| Compound | Space group | Functional | Energy spacing of the two uppermost valence bands [eV] |
|---|---|---|---|
| C7H6ClNO4S | P-1, #2 | r2SCAN+rVV10 | 0.11 |
| BiNa2CsCl6 | R3, #146 | r2SCAN+rVV10 | 0.39 |
| Ca2SiO4 | C2 | r²SCAN | 0.23 |
| monoclinic K2TeBr6 | P2_1/c, #14 | r2SCAN+rVV10 | 0.00 |
| CuLaO3 | P2_1/c, #14 | r²SCAN | 0.00 |
| TmLaS3 | P2_1/m, #11 | r²SCAN | 0.05 |
| InNaRb2F6 | Fm-3m, #225 | r²SCAN | 0.00 |
| NbKBr6 | C2/c, #15 | r2SCAN+rVV10 | 0.00 |
| C16H22N10O10 | P-1 | r2SCAN+rVV10 | 0.00 |
| Ca2ZnN2 | I4/mmm | r²SCAN | 0.00 |
| AlInO3 | Pnma, #62 | r²SCAN | 0.00 |
| Y2TeSe2 | Immm, #71 | r2SCAN+rVV10 | 0.10 |
| TiSrSi2O7 | Cmcm, #63 | r²SCAN | 0.00 |
| Cr2CaO7 | P2_1, #4 | r²SCAN | 0.00 |
| LiSrB3S6 | Cc | r²SCAN | 0.06 |
| Ca2Br3Cl | P-3m1 | r2SCAN+rVV10 | 0.27 |
| Be2SrTl2F8 | C2, #5 | r2SCAN+rVV10 | 0.21 |
| GeF3 | R-3, #148 | r²SCAN | 2.12 |
| VAl2KO6 | C2/c, #15 | r²SCAN | 0.02 |
| Ca2MgF6 | P42/mnm | r²SCAN | 0.00 |
| PdPrI | P-3m1, #164 | r2SCAN+rVV10 | 1.22 |
| ZnCdK2Cl6 | R-3, #148 | r2SCAN+rVV10 | 0.00 |
| SrB2S4 | Cccm | r²SCAN | 0.00 |
| AlZnBaF7 | P2_1/c, #14 | r²SCAN | 0.00 |